DFT results

GGA-PBE predicts that Ge3N4 in P31c (+4.5% biaxial strain in the (0001) plane) has an electron effective mass m* of 0.21 m_e.
PET-OMAD-S (machine-learned potential) gives Mg14SiBi in Amm2 (-1.5% biaxial strain in the (001) plane) a strain energy of 2.188 meV per atom and a mean biaxial stress (tension positive) of -1.035 GPa.
LDA predicts that YSbTeSe in R3m has a ΔH_f of -0.68 eV per atom.
SevenNet-l3i5 (machine-learned potential) predicts that cubic Laves phase LaIr2 (+2.4% uniaxial strain along [110], other dimensions held) has a strain energy of 7.868 meV per atom and an applied uniaxial stress (σ > 0 for tension) of 5.243 GPa.